Calculated properties

r2SCAN+rVV10 gives CsK₂MoS₄ [Fmm2] an energy offset ΔE to the next same-spin valence band of 0.00 eV.
r2SCAN meta-GGA gives Ta₆MoFe [I4/mmm] a volume per atom of 17 Å³ per atom.